First-principles data

r2SCAN gives CoPdZrSi2 (space group F222) a crystal density of 7.160 g/cc, a mean nearest-neighbour (NN) spacing of 2.440 Å, an average bond length from Co to its 4 closest atoms of 2.338 Å and an average bond length from Pd to its 4 closest atoms of 2.338 Å. HSE06 gives Rb6Te5Se (space group P31m) a crystal density of 3.617 g/cc, a mean nearest-neighbour (NN) spacing of 3.177 Å, a unit cell dimension a of 9.920 Å, a c lattice constant of 6.625 Å, an average distance from Se to the nearest atom of 2.583 Å and an average distance from Te to the nearest atom of 2.749 Å. r2SCAN predicts that MgAuO2 (space group Cmmm) has a crystal density of 8.783 g/cc, a unit cell dimension a of 5.635 Å and a c lattice constant of 3.031 Å. HSE06 gives triclinic Hg<sub>2</sub>In<sub>3</sub>Li<sub>3</sub>S<sub>5</sub>Se<sub>3</sub> (space group P1, #1) a crystal density of 4.865 g/cc, a mean nearest-neighbour (NN) spacing of 2.487 Å, a unit cell dimension a of 5.847 Å, a lattice parameter b of 5.899 Å, a c lattice constant of 11.52 Å and an average bond length from Se to its 4 closest atoms of 2.582 Å.